Calculated properties

crystal & space group & system & functional & remark & result \\
\hline
W2MoS6 & Cm & - & r²SCAN+D4 & - & theoretical isolated monolayer bandgap 1.78 eV \\
orthorhombic AgIn$_{2}$S$_{3}$Cl & Imm2, orthorhombic & temperature: 300 & Boltzmann equation in PET-MAD, on a structure that the potential relaxed and DFT didn't & - & off-diagonal fraction κ$_{OD}$/κ$_{L}$ at room temperature (phonon Boltzmann transport, MLFF) 35 %; four-phonon scattering fraction for heat-carrying phonons at room temperature (BTE, MLIP) 19 %; thermal-conductivity-weighted median phonon mean free path at room temperature from the BTE with a machine-learning interatomic potential 8.1 nm \\
tetragonal YBiO$_{2}$Cl$_{2}$ & P4/nmm, tetragonal & - & r²SCAN+D4 & without LO-TO splitting & highest Γ-point phonon frequency 563 1/cm \\
Cs8Zr4SbF21 & P1 & - & r2SCAN meta-GGA & - & heat of formation -3.45 eV atom⁻¹ \\
hexagonal Sc$_{2}$O$_{2}$Se & P6$_{3}$/mmc, hexagonal & - & r2SCAN meta-GGA & - & atomic volume 14.3 Å³/atom \\
tetragonal CaPtO$_{2}$ & P4/mmm, tetragonal & - & r2SCAN meta-GGA & - & heat of formation -1.69 eV atom⁻¹ \\
trigonal NaCaPt$_{2}$P$_{2}$ & P-3m1, trigonal & - & DFT (PBE) & - & magnetic moment 0.00 μ_B/atom \\
rock-salt tin telluride & - & (100) slab & r²SCAN+rVV10 & - & E$_{vac}$ − E$_{VBM}$ 4.15 eV \\
cubic KBaHg$_{2}$ & Fm-3m, cubic & - & anisotropic Eliashberg theory in PBEsol & - & anisotropic Eliashberg T$_{c}$ 2.1 K \\
CeIr2B2C & I4/mmm & - & r2SCAN meta-GGA & - & magnetic moment 0.00 μ_B/atom \\
hexagonal ZrSe & P6$_{3}$/mmc, hexagonal & - & r²SCAN+rVV10 & - & density 7.01 g/cm3; cohesive energy per atom 5.68 eV atom⁻¹; DOS at the Fermi level 0.303 per eV per atom \\
tetragonal BaZn$_{2}$PF$_{3}$ & P4mm, tetragonal & - & r2SCAN meta-GGA & - & magnetic moment 0.00 μ_B/atom \\